Within PBE+rVV10L, a neutral Ga vacancy (site 4 of 4) in Ga4Se3S in P3m1 (32-atom cell) (remark: doubtful: the moment doesn't fit the electron count, so bands are partly filled on this k-mesh) is found to have a calculated widest band gap in the vicinity of the Fermi level of 0.595 eV and a calculated energy gap between occupied and unoccupied states of 0.000 eV.